1. fluorinated monoclinic ZrO2(-111), with 18.0 F per nm², ligand transfer F* + HBr → Br* + HF, which hands Br to a top Zr atom (originally bonded to 5 F and 3 O), 1.33 nm² cell: rev-vdW-DF2//r2SCAN+rVV10 (remark: r2SCAN+rVV10 missed its lab check on barriers; no saddle was found; the ligand ends on another atom; the starting site has a lower form; the surface is metastable, as it has a lower form) activation energy Ea, referenced to the adsorbed state 0.64 eV
2. gas-phase negative ion formation via e⁻ + RuOBr → RuO⁻ + Br: PBE0-D3(BJ)//ωB97X-D3(BJ) (remark: not checked against measurements; a ground state's spin is unsure) thermochemical threshold at 0 K 1.92 eV
3. bare (0001)-oriented β-Si3N4 surface, C atom (in C5H7O2; bonded to 3 H and C; one of 2 alike) of reacted acetylacetone (enol) (split into C5H7O2 (on N and Si) and H (on N)), 0.67 nm⁻² coverage: r2SCAN+rVV10 (remark: the surface is metastable, as it has a lower form; other products may be lower) bonded C–H distance 1.09 angstrom, r(C-C) 1.52 angstrom, height above the topmost non-hydrogen atom of the adsorbate-free surface 2.1 angstrom
4. alpha-quartz silicon(IV) oxide (P3221), complex formed by a substitutional Al impurity at the Si site and a substitutional B impurity at the Si site, charge -1, spin 1/2, about C1 symmetry, nucleus: O with 1 B at 1.53 Å and 1 Al at 1.84 Å, with the most spin: PBEsol on HSE06 geometries (remark: HSE06, which gave the structure, may spread the hole too far) ¹⁷O Fermi contact term -26.7 MHz, uniaxial hyperfine constant b of the oxygen-17 nucleus (A∥ = a + 2b) -100 MHz, CQ(¹⁷O) -9.76 MHz, Voronoi atomic spin population ρ 0.666 electrons
5. the reaction CHCHO* → C2H2* + O* on W(110): r2SCAN+rVV10//rev-vdW-DF2 (remark: the same calculation in rev-vdW-DF2 missed its lab check) Ea from the adsorbed reactant 0.20 eV
6. zinc-blende InP (F-43m), Li migration by the interstitial mechanism, path: the lowest for long-range travel, charge +1: HSE06 migration energy barrier 0.63 eV
7. the gas-phase dissociation Rh(MeCp)⁺ → Rh + MeCp⁺: ωB97M-V//ωB97X-D3(BJ) (remark: not checked against measurements; a ground state's spin is unsure; an atom's spin-orbit lowering may be too small) energy of dissociation at 0 K 4.89 eV
8. OH-terminated amorphous Al2O3 (7.2 OH nm⁻²), reaction ethanedithiol → C2H5S2* + H* (by S-H scission; ethanedithiol = 1,2-ethanedithiol), 1.11 nm² surface unit cell, gas-phase pressure of 10 Pa: transition-state theory on ωB97M-V//r2SCAN+rVV10 (remark: r2SCAN+rVV10 missed its lab check on sticking probabilities; one patch of a glass that a learned potential made; the slab has a lower form; with estimated vibrations) common logarithm of the forward reaction rate coefficient (per second, from the adsorbed state) at 250 °C 4.1
9. adsorbed (CH3)3CN on Mo(110) with preadsorbed O at 9.1 atoms/nm², cell cross-section 1.75 nm^2: optB88-vdW//rev-vdW-DF2 (remark: the same calculation in rev-vdW-DF2 missed its lab check on clean surfaces; the clean surface's cell may differ in width) adsorption energy difference from the bare surface (positive if weaker) 0.35 eV
10. polar orthorhombic (Pca21) ZrO2 with Sc on 9.38% of the cation sites and V on 9.38% of the cation sites, σ = 0, Zr26Sc3V3O64 SQS (one configuration), monodomain, direction 1 = longest axis, direction 3 = +P defined from the fluorite structure: PBEsol (remark: not checked against measurements) C44 67 GPa, C55 38 GPa, C66 62 GPa
11. isolated neutral Cr–Mn diatomic system, lowest-lying state found, unrestricted orbitals: scalar-relativistic r2SCAN net number of unpaired electrons at 0.6 Å 1, net number of unpaired electrons at 0.7 Å 1, net number of unpaired electrons at 0.8 Å 1, net number of unpaired electrons at 0.9 Å 1, net number of unpaired electrons at 1 Å 1, net number of unpaired electrons at 1.1 Å 1
12. the gas-phase reaction Cd(OEt)2 → CdH(OEt) + MeCHO: ωB97M-V//PBE0-D3(BJ) (remark: not checked against measurements) ΔH‡_298K for a single step 135.0 kJ/mol, ΔG^‡ for one step at 298 K, 1 bar 136 kJ/mol, ΔG^‡ for one step at 500 K, 1 bar 137 kJ/mol, ΔG^‡ for one step at 700 K, 1 bar 137 kJ/mol
13. TaN (tantalum(III) nitride) (P-6m2), one B atom captured by the N monovacancy: RPBE on rescaled r2SCAN geometries (remark: not checked against measurements) log10 of the vacancy concentration per host atom required to trap 50% of the B at 100 °C -94.5, log10 of the vacancy concentration per host atom required to trap 50% of the B at 400 °C -52.2, log10 of the vacancy concentration per host atom required to trap 50% of the B at 800 °C -32.5
14. one Pt-for-Si substitution 3.1 Å deep in C54-type TiSi2(111) with Si termination, a < b < c setting: rev-vdW-DF2 (remark: this method missed its lab check on pure metals; the clean surface is partly reconstructed) substitutional energy of Pt at the Si site (μ_Pt and μ_Si from the pure solids) 0.07 eV, seg. energy (ref. like site at depth 4.4 Å, negative favors this site) -0.25 eV
15. wurtzite Al0.67Sc0.33N with B on 8.33% of the cation sites, (0001) film at -1% biaxial strain, one quasi-random Al28Sc16B4N48 cell, uniform polarization reversal through the layered hexagonal structure: PBEsol (remark: the same calculation in r2SCAN+rVV10 missed its lab check; real films switch at far lower fields) intrinsic coercive field from the maximum slope of the switching path, forward 18.9 MV/cm, ideal coercive field from the steepest point of the switching energy profile, backward 34.1 MV/cm
16. amorphous mixed oxide of indium, gallium and zinc in the atomic proportions 2:1:2, O atom (of a hydroxyl; neighbours Ga at 1.88 Å (which has 4 O), Zn at 2.03 Å (4 O), Zn at 2.14 Å (6 O); H at 1.020 Å; 1.02 Å from the defect) at interstitial H (charge +1; as a hydroxyl; nearest metals Ga at 2.3 Å, Ga at 2.3 Å, Zn at 2.7 Å, In at 2.8 Å and Zn at 3.0 Å): r2SCAN with a full core hole (remark: such values missed their lab check; a learned potential made the glass) O K-edge absorption onset shift relative to the same atom without the defect 1.19 eV, O K-edge XANES centroid shift (same atom, with defect minus without) 1.20 eV
17. gaseous ZrCl4(thf), name: tetrachloro(tetrahydrofuran)zirconium: PBE0-D3(BJ)//ωB97X-D3(BJ) (remark: not checked against measurements) ionization energy without geometry relaxation 10.26 eV, adiabatic ionization potential 9.44 eV, electron affinity (vertical) 0.70 eV, electron affinity (adiabatic) 1.12 eV, anion VDE 1.51 eV
18. Ru (0001), bare, reaction [C5H14NSi]* + SiH(NMe2)3 → NMe2* + [C5H14NSi]SiH(NMe2)2* (SiH(NMe2)3 = tris(dimethylamino)silane) at a full inhibitor layer of (dimethylamino)trimethylsilane (bound by SiMe3(NMe2) → SiC5H14N* + ½ H2; 1.9 per nm²), simulation cell cross-section 1.57 nm²: rev-vdW-DF2//r2SCAN+rVV10 (remark: not checked against measurements; from a constrained structure, not a true saddle) TS energy relative to separated reactants 3.85 eV, activation energy Ea referenced to the adsorbed state 4.36 eV
19. the reaction SiHCl3* → SiHCl2* + Cl* on Ni/Si-terminated NiSi(111): harmonic transition-state theory on r2SCAN+rVV10//rev-vdW-DF2 (remark: the same calculation in rev-vdW-DF2 missed its lab check on barriers; a lower path, on which other bonds change too, may exist) log10 kf(200 °C) in s⁻¹ 5.3, log10 kf(300 °C) in s⁻¹ 6.6, log10 kf(400 °C) in s⁻¹ 7.5, base-10 logarithm of the per-site reverse rate constant in s⁻¹ at 300 °C and unit coverages -6.8, log10 of the reaction probability per gas-surface collision at 300 °C -6.0
20. RP-type layered perovskite Sr2TiO4, (001) film at +2% biaxial strain, space group Fmm2, the ideal Ruddlesden-Popper cell's axes a ≤ b: PBEsol (remark: the same calculation in r2SCAN+rVV10 missed its lab check; functionals disagree on whether it's polar; the cell is polar, so this may be a frozen ferroelectric's response; r2SCAN+rVV10 missed a lab check of how strain shifts anatase's soft mode) ω_soft (E ∥ a) 46 cm⁻¹, soft-mode frequency along the b axis 46 cm⁻¹, c-axis soft-mode frequency 213 cm⁻¹, soft-mode share of the a-axis lattice permittivity 0.69, proportion of the ionic dielectric response along b arising from the soft phonon 0.69, relative weight of the soft mode in the phonon part of the permittivity (E ∥ c) 0.32
21. 2×1-reconstructed Si(001) with all other surface sites terminated by Cl, reaction SiH2Br2(g) → SiH2Br* + Br* (dissociative adsorption) at the two atoms of one dimer (bare Si and bare Si), slab area 2.36 nm² per cell: transition-state theory on rev-vdW-DF2//r2SCAN+rVV10 (remark: r2SCAN+rVV10 missed its lab check on barriers) log_10 k(1000 °C) for barrier crossing by the adsorbed reactant (k in s⁻¹) 11.6
22. bixbyite diindium trioxide (Ia-3), complex formed by a substitutional Mg impurity at the In site and an O vacancy, ground-state structure at each charge state q: HSE06 (remark: the supercell may bias an open shell's anisotropy; its two charges lie on unlike sites or axes; not checked against measurements) Fermi level above EV at which the stable charge state changes between +2 and +1, for a hydrostatic volume change of -1.5% 0.175 eV, Fermi level above EV at which the stable charge state changes between +2 and +1, for a hydrostatic volume change of +1.5% 0.199 eV, (+2/+1) transition level above the valence band maximum under -2% biaxial (001) in-plane strain, for the lowest-energy orientation 0.258 eV, (+2/+1) transition level above the valence band maximum under +2% biaxial (001) in-plane strain, for the lowest-energy orientation 0.231 eV, (+2/+1) charge transition level above the VBM at -1% strain under uniaxial stress along [110], most favorable defect orientation 0.204 eV, (+2/+1) charge transition level above the VBM at +1% strain under uniaxial stress along [110], most favorable defect orientation 0.199 eV
23. the Hf vacancy on Hf/Si-terminated C49 HfSi2(001), ideal cut: r2SCAN + transition-state theory with r2SCAN vibrations (remark: this method missed its lab check on pure metals' adatoms; its lowest form is Si vacancy plus Si on Hf's site; a lower path may exist; this ideal face wouldn't be stable in equilibrium) log10 of the defect diffusivity along [100] in cm²/s at 300 °C -20.5, log10 surface mass diffusivity δD [cm³/s], stoichiometric crystal, [100] direction, 100 °C -44.7, log10 surface mass diffusivity δD [cm³/s], stoichiometric crystal, [100] direction, 300 °C -31.8, log10 surface mass diffusivity δD [cm³/s], stoichiometric crystal, [100] direction, 400 °C -28.2
24. interstitial H in amorphous In-Ga-Zn oxide (In:Ga:Zn = 2:1:3): HISS (remark: a learned potential made the glass; not checked against measurements; some of its traps are shallow in r2SCAN, and may ionise in a larger cell) standard deviation of the (+1/-1) charge transition level over sites 0.19 eV, standard deviation of the (+1/-1) charge transition level over sites, after any downhill hop in each charge state 0.21 eV
25. Al2O3-covered, gallium-terminated GaAs(001), O atom (bonded to 4 Al at 1.82 to 1.94 Å; 5.8 Å into the amorphous Al2O3 from the interface) in a stack: r2SCAN ΔSCF on HSE06 geometries (remark: atoms' shifts narrowly missed their lab check; one small model of the interface) core-level shift (CLS) of O 1s from its mean binding energy at interior sites of the amorphous Al2O3 0.62 eV
26. gaseous Zr(OEt)2, name: diethoxozirconium: ωB97M-V without VV10//ωB97X-D3(BJ) (remark: a ground state's spin is unsure; spin-contaminated) permanent dipole moment (PDM) 2.09 D
27. amorphous La2O3 on amorphous SiO2, O atom (bonded to 2 Si at 1.67 Å and 1 La at 2.76 Å; 2.5 Å into the amorphous SiO2 from the interface) in a stack: HSE06 (remark: one small model of the interface) oxygen partial atomic charge (IAO scheme, ground state) -0.89 e
28. vapor-phase conversion of AlH(CH3)2 and BH3 into AlH2(CH3) and BH2CH3 by exchange of ligands: PW6B95-D3(BJ)//ωB97X-D3(BJ) (remark: not checked against measurements) molar reaction enthalpy ΔrH at T = 298 K -13.2 kJ/mol
29. rupture of the Si–O linkage of Si(OH)3-OSiH3 (a molecular model of SiO2) on attack by HF together with CH3COOH in water, explicit solvation by 3 extra waters, 1 molar etchant in preassociated form, associative channel: ωB97M-V/C-PCM//B3LYP-D4 (remark: this method missed its lab check; a structure keeps a stray imaginary mode) free energy of intermediate 2 (an adduct) with respect to the isolated reactants at 25 °C 18.2 kJ/mol
30. amorphous InGaZnO4 of low density (5.53 g/cm³), Ga atom (bonded to 4 O; 2.79 Å from the defect) at interstitial H (charge -1; as H on metal; nearest metals Zn at 1.8 Å, In at 1.9 Å, Zn at 2.5 Å, Ga at 2.8 Å and In at 3.1 Å): HSE06 on r2SCAN geometries (remark: such values missed their lab check; a learned potential made the glass; usually not the lowest form at this charge) ⁷¹Ga quadrupolar coupling constant C_Q -15.0 MHz
31. indium zinc oxide (amorphous, 1 In per 5 Zn), Zn atom (neighbours O at 1.89, 1.98 and 2.20 Å; H at 1.58 Å; nearest metal Zn at 2.56 Å; 1.58 Å from the defect) at an O vacancy holding two H (charge 0; as two H on metals; the missing O was bonded to 1 In and 3 Zn; nearest metals Zn at 2.0 Å, Zn at 2.1 Å, In at 2.4 Å, Zn at 2.6 Å and Zn at 2.6 Å): HSE06 on r2SCAN geometries (remark: such values missed their lab check; a learned potential made the glass) ⁶⁷Zn quadrupole coupling constant (C_Q) 35.4 MHz, quadrupolar asymmetry 0.65
32. the Σ11 (113)[1-10] symmetric tilt grain boundary in bcc Fe: r²SCAN (remark: not checked against measurements; r2SCAN probably overstates its magnetism) ideal work of separation referenced to relaxed pristine surfaces 3.81 J/m2